DFT results

Ga2AlB2As5(010) [Cm, monoclinic], slab thickness = 7.4 Å
functional: DFT-HSE06
ionization potential (IP): 5.55 eV

Hg2Zn2STe3(010) [Cm, monoclinic], slab thickness = 10.8 Å
functional: DFT-HSE06
ionization potential (IP): 5.71 eV

Ba4N2HBr(11-20) [R-3m, rhombohedral], slab thickness = 10.0 Å
functional: DFT-HSE06
ionization potential (IP): 2.73 eV

Pb2CdSn2S5(11-20) [R-3m, rhombohedral], slab thickness = 6.1 Å
functional: DFT-HSE06
ionization potential (IP): 4.72 eV